Computed values

Compound & Symmetry & Method & Formation energy per atom [eV/atom] \\
\hline
MnFeNi$_{2}$ & Pmmm, No. 47 & PBEsol & -0.05 \\
SnGeSi$_{2}$O$_{8}$ & Cmm2, No. 35 & PBEsol & -2.18 \\
CuSbCl$_{4}$ & P2/m, No. 10 & vdW-DF2 & -1.05 \\
HfFe$_{2}$ & Fd$\bar{3}$m, No. 227 & PBEsol & -0.38 \\